Simulation summary

- zincblende silicon carbide, Ir_C defect, charge +1, no free-carrier scattering, 1e20 defects/cm³: PBEsol (partly with r2SCAN force constants) + T-matrix and Boltzmann transport (remark: the same calculation in r2SCAN missed its lab check on dopants that give free carriers; from a small supercell, whose images affect the defect strongly) mean phonon-defect scattering rate τ⁻¹ at 2 THz from the mass perturbation VM alone 5.5 ns⁻¹, mean phonon-defect scattering rate τ⁻¹ at 3 THz from the mass perturbation VM alone 89 ns⁻¹, mean phonon-defect scattering rate τ⁻¹ at 4 THz from the mass perturbation VM alone 820 ns⁻¹, mean phonon-defect scattering rate τ⁻¹ at 6 THz from the mass perturbation VM alone 110 ns⁻¹, mean phonon-defect scattering rate τ⁻¹ at 8 THz from the mass perturbation VM alone 65 ns⁻¹, mean phonon-defect scattering rate τ⁻¹ at 12 THz from the mass perturbation VM alone 94 ns⁻¹